Q: What does r²SCAN give for monoclinic SrGa2As2 (strontium gallium arsenide) in #10?
A: The calculated density is 5.13 g/cm^3, the decomposition energy (negative if stable) is -21 meV per atom and the cohesive energy of the solid is 3.43 eV per atom.
In experiments on it, the density is 5.175 g/cm³ (monoclinic, 200 K, X-ray density).

Q: What does the learned potential PET-MAD, at its own relaxed structure and not DFT's give for tetragonal Lu2ThSeO8 in #82?
A: The MLIP-relaxed volume is 12.87 A^3/atom, the formation energy ΔEf with structures relaxed and evaluated by a machine-learned interatomic potential is -2.899 eV per atom and the ML-potential decomposition energy (negative if stable, all structures relaxed with the same potential) is 35 meV per atom.

Task: estimate the r²SCAN result for monoclinic Na2CoO3 (sodium cobalt oxide) in #9.
Answer: E_f -1.44 eV per atom

Q: What does HSE give for monoclinic Rb3ZnP2H in #8?
A: The calculated band gap is 1.66 eV.

Q: What does GGA-PBE give for ZrTiBi in I4/mmm?
A: The calculated density is 8.76 g/cm^3, the decomposition energy (negative if stable) is -15 meV per atom, the cohesive energy of the solid is 4.95 eV per atom and the DOS(EF) is 0.64 per eV per atom.

Q: What does r²SCAN give for monoclinic PbScO(BO3) in #11?
A: The calculated density is 6.02 g/cm^3 and the cohesive energy of the solid is 6.17 eV per atom.

Task: estimate the HSE result for monoclinic LuGaO3 (lutetium gallium oxide) in #12.
Answer: mean atomic volume 13.0 A^3/atom

Q: What does r²SCAN give for GdTaNb3C5 in R3m?
A: The calculated density is 9.33 g/cm^3, the cohesive energy of the solid is 7.53 eV per atom and the DOS(EF) is 0.27 per eV per atom.

Q: What does r²SCAN give for monoclinic Sr2PbCu2O5 (strontium lead copper oxide) in #8?
A: The site magnetic moment (max.) is 0.47 μ_B, the magnetisation μ0M is 0.00 T and the ferromagnetic stabilization energy relative to the lowest competing magnetic order is -71 meV per magnetic atom.

Task: estimate the r²SCAN result for tetragonal Cs2CaH4 (cesium calcium hydride) in #139.
Answer: calculated density 3.15 g/cm^3, decomposition energy (negative if stable) -10 meV per atom and cohesive energy of the solid 2.28 eV per atom

Q: What does r²SCAN give for KY3F10 in Fm-3m?
A: The calculated density is 4.29 g/cm^3, the decomposition energy (negative if stable) is -2 meV per atom and the cohesive energy of the solid is 5.87 eV per atom.
Experimentally, it has a density of 4.28 g/cm³ (cubic, 300 K).

Task: estimate the GGA-PBE result for LiTa3OsB5 in P-1.
Answer: E_f -0.49 eV per atom